compound & system & method & remark & binding energy E$_{b}$ of the molybdenum 3d5/2 level with respect to the Fermi energy after calibration to one experimental line [eV] & E$_{B}$(Mo 3d5/2) − E$_{B}$(substrate Mo 3d5/2) [eV] \\
\hline
clean (110) surface of molybdenum & surface Mo atom (bonded to 10 Mo, and to C of the adsorbate; level with the adsorbate-free surface's top heavy atom; one of 2 alike) beside the adsorbed product of the step ZnEt2 → ZnEt* + Et*, coverage 0.89 per nm² & RPBE ΔSCF on r2SCAN+rVV10 geometries & its lab check passed, but had no case like this; the product may have lower forms & 227.73 & -0.17 \\